{"formula": "ordered Mg0.5Zn0.5O", "sg": "#166", "case": "(11-20) surface, 4.5 Å thick film", "xc": "HSE06@PBE", "theoretical energy band gap [eV]": 1.98, "measured": "Mg0.5Zn0.5O (alloy): band gap = 4.5 eV (film)"}
{"formula": "KSb2", "sg": "#12", "xc": "PBE", "remark": "doubtful: the gap is so narrow that the bands may be crossed or inverted", "theoretical energy band gap [eV]": 0.14}